| crystal | symmetry | case | functional | result |
|---|---|---|---|---|
| Co$_6$Sn$_5$Al intermetallic | Cmmm | +2.4% biaxial strain parallel to (010) | PBEsol+DMFT | largest lasting magnetic moment of any d shell in the paramagnetic regime 0.398 μ_B; max. instantaneous d moment 1.375 μ_B; quasiparticle mass enhancement 1.739 |
| VPSe | Immm | - | PBEsol+DMFT | largest lasting magnetic moment of any d shell in the paramagnetic regime 0.421 μ_B; max. instantaneous d moment 1.857 μ_B; quasiparticle mass enhancement 1.372 |
| Cr$_2$Co$_8$In$_5$Ga intermetallic | I4/mmm | - | PBEsol+DMFT | largest lasting magnetic moment of any d shell in the paramagnetic regime 2.338 μ_B; max. instantaneous d moment 2.958 μ_B |
| TaCoCu$_4$ intermetallic | F$\bar{4}$3m | - | PBEsol+DMFT | largest lasting magnetic moment of any d shell in the paramagnetic regime 0.267 μ_B; max. instantaneous d moment 1.480 μ_B; quasiparticle mass enhancement 1.251 |
| TaW$_6$Ti intermetallic | P4/mmm | - | PBEsol+DMFT | largest lasting magnetic moment of any d shell in the paramagnetic regime 0.082 μ_B; max. instantaneous d moment 1.587 μ_B; quasiparticle mass enhancement 1.022 |
| Fe$_4$PtAl$_5$ intermetallic | P4/mmm | - | PBEsol+DMFT | largest lasting magnetic moment of any d shell in the paramagnetic regime 0.663 μ_B; max. instantaneous d moment 1.754 μ_B; quasiparticle mass enhancement 1.666 |
| MnPdNi | C2/m | - | PBEsol+DMFT | largest lasting magnetic moment of any d shell in the paramagnetic regime 3.824 μ_B; max. instantaneous d moment 3.931 μ_B |
| YRhZn$_4$ intermetallic | F$\bar{4}$3m | - | PBEsol+DMFT | largest lasting magnetic moment of any d shell in the paramagnetic regime 0.000 μ_B; max. instantaneous d moment 1.124 μ_B |
| MnAg$_2$Ga intermetallic | P4/mmm | using the MnCu$_2$Ga cell parameters | PBEsol+DMFT | largest lasting magnetic moment of any d shell in the paramagnetic regime 2.663 μ_B; max. instantaneous d moment 3.005 μ_B |
| hafnium molybdenum tin selenide (HfMoSn$_2$Se$_8$) | C2/m | -0.75% biaxial strain parallel to (010) | PBEsol+DMFT | largest lasting magnetic moment of any d shell in the paramagnetic regime 1.299 μ_B; max. instantaneous d moment 2.150 μ_B; quasiparticle mass enhancement 1.922 |
| VMo$_2$Se$_2$Te$_4$ | P3m1 | - | PBEsol+DMFT | largest lasting magnetic moment of any d shell in the paramagnetic regime 0.810 μ_B; max. instantaneous d moment 1.959 μ_B; quasiparticle mass enhancement 1.661 |
| C15 ZrMn$_2$ | - | - | PBEsol+DMFT | largest lasting magnetic moment of any d shell in the paramagnetic regime 0.867 μ_B; max. instantaneous d moment 2.210 μ_B; quasiparticle mass enhancement 1.912 |